{"compound": "YNi3CuAl", "space_group": "P2/m, no. 10", "method": "DFT-r2SCAN", "intensity reflection coefficient at 450 nm [%]": 54, "intensity reflection coefficient at 550 nm [%]": 60, "intensity reflection coefficient at 633 nm [%]": 62, "intensity reflection coefficient at 650 nm [%]": 63}
{"compound": "NiCuAl", "space_group": "Pnma, no. 62", "method": "DFT-r2SCAN", "intensity reflection coefficient at 450 nm [%]": 45, "intensity reflection coefficient at 550 nm [%]": 59, "intensity reflection coefficient at 633 nm [%]": 60, "intensity reflection coefficient at 650 nm [%]": 60}
{"compound": "MgNiAs", "space_group": "R-3m, no. 166", "method": "DFT-r2SCAN", "intensity reflection coefficient at 450 nm [%]": 34, "intensity reflection coefficient at 550 nm [%]": 32, "intensity reflection coefficient at 633 nm [%]": 37, "intensity reflection coefficient at 650 nm [%]": 36}
{"compound": "BaAuInAl2", "space_group": "I4mm, no. 107", "method": "DFT-r2SCAN", "intensity reflection coefficient at 450 nm [%]": 53, "intensity reflection coefficient at 550 nm [%]": 57, "intensity reflection coefficient at 633 nm [%]": 60, "intensity reflection coefficient at 650 nm [%]": 59}
{"compound": "La2Sc2Si2C", "space_group": "I4/mmm", "method": "DFT-r2SCAN", "intensity reflection coefficient at 450 nm [%]": 38, "intensity reflection coefficient at 550 nm [%]": 40, "intensity reflection coefficient at 633 nm [%]": 44, "intensity reflection coefficient at 650 nm [%]": 46}
{"compound": "Mn2GaS4", "space_group": "Fd-3m, no. 227", "method": "DFT-r2SCAN", "intensity reflection coefficient at 450 nm [%]": 24, "intensity reflection coefficient at 550 nm [%]": 18, "intensity reflection coefficient at 633 nm [%]": 8, "intensity reflection coefficient at 650 nm [%]": 16}
{"compound": "Hf3Au2Al", "space_group": "Fd-3m, no. 227", "method": "DFT-r2SCAN", "intensity reflection coefficient at 450 nm [%]": 50, "intensity reflection coefficient at 550 nm [%]": 55, "intensity reflection coefficient at 633 nm [%]": 56, "intensity reflection coefficient at 650 nm [%]": 56}
{"compound": "MgRh6Si4", "space_group": "P-6m2", "method": "DFT-r2SCAN", "intensity reflection coefficient at 450 nm [%]": 49, "intensity reflection coefficient at 550 nm [%]": 48, "intensity reflection coefficient at 633 nm [%]": 52, "intensity reflection coefficient at 650 nm [%]": 52}
{"compound": "HfNb", "space_group": "Imma", "method": "DFT-r2SCAN", "intensity reflection coefficient at 450 nm [%]": 50, "intensity reflection coefficient at 550 nm [%]": 51, "intensity reflection coefficient at 633 nm [%]": 58, "intensity reflection coefficient at 650 nm [%]": 59}
{"compound": "Ba2Zn5Al3", "space_group": "P-4m2, no. 115", "method": "DFT-r2SCAN", "intensity reflection coefficient at 450 nm [%]": 55, "intensity reflection coefficient at 550 nm [%]": 59, "intensity reflection coefficient at 633 nm [%]": 56, "intensity reflection coefficient at 650 nm [%]": 56}
{"compound": "CuP2", "space_group": "C2/c, no. 15", "method": "DFT-r2SCAN", "intensity reflection coefficient at 450 nm [%]": 46, "intensity reflection coefficient at 550 nm [%]": 44, "intensity reflection coefficient at 633 nm [%]": 40, "intensity reflection coefficient at 650 nm [%]": 39}
{"compound": "Ba2Ag3In4Al", "space_group": "P-4m2", "method": "DFT-r2SCAN", "intensity reflection coefficient at 450 nm [%]": 50, "intensity reflection coefficient at 550 nm [%]": 53, "intensity reflection coefficient at 633 nm [%]": 63, "intensity reflection coefficient at 650 nm [%]": 63}
{"compound": "Sc4Zn3Si", "space_group": "R-3m, no. 166", "method": "DFT-r2SCAN", "intensity reflection coefficient at 450 nm [%]": 49, "intensity reflection coefficient at 550 nm [%]": 51, "intensity reflection coefficient at 633 nm [%]": 53, "intensity reflection coefficient at 650 nm [%]": 53}
{"compound": "ScPd2Au", "space_group": "Pmmn, no. 59", "method": "DFT-r2SCAN", "intensity reflection coefficient at 450 nm [%]": 49, "intensity reflection coefficient at 550 nm [%]": 47, "intensity reflection coefficient at 633 nm [%]": 47, "intensity reflection coefficient at 650 nm [%]": 46}
{"compound": "ZrPt2Au", "space_group": "I4/mmm, no. 139", "method": "DFT-r2SCAN", "intensity reflection coefficient at 450 nm [%]": 56, "intensity reflection coefficient at 550 nm [%]": 50, "intensity reflection coefficient at 633 nm [%]": 52, "intensity reflection coefficient at 650 nm [%]": 52}
{"compound": "Mg6CrS8", "space_group": "Fm-3m, no. 225", "method": "DFT-r2SCAN", "intensity reflection coefficient at 450 nm [%]": 18, "intensity reflection coefficient at 550 nm [%]": 13, "intensity reflection coefficient at 633 nm [%]": 12, "intensity reflection coefficient at 650 nm [%]": 11}
{"compound": "CrZnAl2", "space_group": "I4/mmm", "method": "DFT-r2SCAN", "intensity reflection coefficient at 450 nm [%]": 61, "intensity reflection coefficient at 550 nm [%]": 56, "intensity reflection coefficient at 633 nm [%]": 54, "intensity reflection coefficient at 650 nm [%]": 53}
{"compound": "ScPd2Zn", "space_group": "Fm-3m, no. 225", "method": "DFT-r2SCAN", "intensity reflection coefficient at 450 nm [%]": 34, "intensity reflection coefficient at 550 nm [%]": 40, "intensity reflection coefficient at 633 nm [%]": 44, "intensity reflection coefficient at 650 nm [%]": 46}
{"compound": "Ti2NbGa", "space_group": "Cmcm", "method": "DFT-r2SCAN", "intensity reflection coefficient at 450 nm [%]": 52, "intensity reflection coefficient at 550 nm [%]": 54, "intensity reflection coefficient at 633 nm [%]": 54, "intensity reflection coefficient at 650 nm [%]": 54}
{"compound": "Ca6Ir2Ag", "space_group": "Immm, no. 71", "method": "DFT-r2SCAN", "intensity reflection coefficient at 450 nm [%]": 49, "intensity reflection coefficient at 550 nm [%]": 51, "intensity reflection coefficient at 633 nm [%]": 57, "intensity reflection coefficient at 650 nm [%]": 57}
{"compound": "Nb8Al", "space_group": "Fmmm, no. 69", "method": "DFT-r2SCAN", "intensity reflection coefficient at 450 nm [%]": 53, "intensity reflection coefficient at 550 nm [%]": 60, "intensity reflection coefficient at 633 nm [%]": 67, "intensity reflection coefficient at 650 nm [%]": 68}
{"compound": "Ta2Pd3Pt2", "space_group": "C2/m", "method": "DFT-r2SCAN", "intensity reflection coefficient at 450 nm [%]": 54, "intensity reflection coefficient at 550 nm [%]": 51, "intensity reflection coefficient at 633 nm [%]": 52, "intensity reflection coefficient at 650 nm [%]": 53}
{"compound": "ordered NiGe0.25Si0.75", "space_group": "P2_1/m, no. 11", "method": "DFT-r2SCAN", "intensity reflection coefficient at 450 nm [%]": 48, "intensity reflection coefficient at 550 nm [%]": 53, "intensity reflection coefficient at 633 nm [%]": 51, "intensity reflection coefficient at 650 nm [%]": 50}
{"compound": "Hf2Ir2Al", "space_group": "Immm", "method": "DFT-r2SCAN", "intensity reflection coefficient at 450 nm [%]": 40, "intensity reflection coefficient at 550 nm [%]": 39, "intensity reflection coefficient at 633 nm [%]": 53, "intensity reflection coefficient at 650 nm [%]": 54}
{"compound": "HfNbRu2", "space_group": "P4/mmm", "method": "DFT-r2SCAN", "intensity reflection coefficient at 450 nm [%]": 55, "intensity reflection coefficient at 550 nm [%]": 54, "intensity reflection coefficient at 633 nm [%]": 52, "intensity reflection coefficient at 650 nm [%]": 51}
{"compound": "Co2Pt3Cu", "space_group": "P4/mmm", "method": "DFT-r2SCAN", "intensity reflection coefficient at 450 nm [%]": 63, "intensity reflection coefficient at 550 nm [%]": 66, "intensity reflection coefficient at 633 nm [%]": 66, "intensity reflection coefficient at 650 nm [%]": 67}
{"compound": "Y4IrAg3", "space_group": "P4/mmm, no. 123", "method": "DFT-r2SCAN", "intensity reflection coefficient at 450 nm [%]": 36, "intensity reflection coefficient at 550 nm [%]": 39, "intensity reflection coefficient at 633 nm [%]": 51, "intensity reflection coefficient at 650 nm [%]": 52}
{"compound": "Y4MgAgZn2", "space_group": "R-3m, no. 166", "method": "DFT-r2SCAN", "intensity reflection coefficient at 450 nm [%]": 47, "intensity reflection coefficient at 550 nm [%]": 50, "intensity reflection coefficient at 633 nm [%]": 50, "intensity reflection coefficient at 650 nm [%]": 50}
{"compound": "Hf2Pd5Pt5", "space_group": "C2/m, no. 12", "method": "DFT-r2SCAN", "intensity reflection coefficient at 450 nm [%]": 56, "intensity reflection coefficient at 550 nm [%]": 56, "intensity reflection coefficient at 633 nm [%]": 57, "intensity reflection coefficient at 650 nm [%]": 58}
{"compound": "In5Sn", "space_group": "C2/m", "method": "DFT-r2SCAN", "intensity reflection coefficient at 450 nm [%]": 86, "intensity reflection coefficient at 550 nm [%]": 84, "intensity reflection coefficient at 633 nm [%]": 83, "intensity reflection coefficient at 650 nm [%]": 82}
{"compound": "ordered TiTe0.5Se1.5", "space_group": "Pm, no. 6", "method": "r2SCAN+rVV10", "intensity reflection coefficient at 450 nm [%]": 32, "intensity reflection coefficient at 550 nm [%]": 31, "intensity reflection coefficient at 633 nm [%]": 42, "intensity reflection coefficient at 650 nm [%]": 44}
{"compound": "BaSrPd4Si2", "space_group": "P-6m2, no. 187", "method": "DFT-r2SCAN", "intensity reflection coefficient at 450 nm [%]": 42, "intensity reflection coefficient at 550 nm [%]": 45, "intensity reflection coefficient at 633 nm [%]": 64, "intensity reflection coefficient at 650 nm [%]": 67}